DFT results

Compound, Space group, Case, Method, Result
Mo, Im-3m, "Ru_Mo-N_i pair, 108-atom host supercell", r2SCAN meta-GGA, Ru–N distance in the lowest-energy configuration found 1.93 Å
gas-phase protolysis Ru(Me-amd)2(CO)2 + N2H4 → Ru(Me-amd)(NH2NH)(CO)2 + HMe-amd, -, "HMe-amd: N,N'-dimethylacetamidine, Me-amd: N,N'-dimethylacetamidinate", ωB97X-D3(BJ), "r(Ru–N) for the bond formed in the first product 2.04 Å; Mayer bond order (MBO) of the newly formed Ru–N bond in the first product 1.19; q_Ru (Hirshfeld, product 1) 0.39 e; r_H–N (new bond in product 2) 1.00 Å; Mayer bond order (MBO) of the newly formed H–N bond in the second product 0.97"
gas-phase reaction Ru(C2H5)Cp(CO)2 + SiH3NHSiH3 → Ru(N(SiH3)2)Cp(CO)2 + C2H6, -, second reactant: a molecular model of an imide bridge; surface modeled: silicon nitride, ωB97X-D3(BJ), "r(Ru–N) for the bond formed in the first product 2.10 Å; Mayer bond order (MBO) of the newly formed Ru–N bond in the first product 0.65; q_Ru (Hirshfeld, product 1) 0.40 e; r_H–C (new bond in product 2) 1.10 Å; Mayer bond order (MBO) of the newly formed H–C bond in the second product 0.98"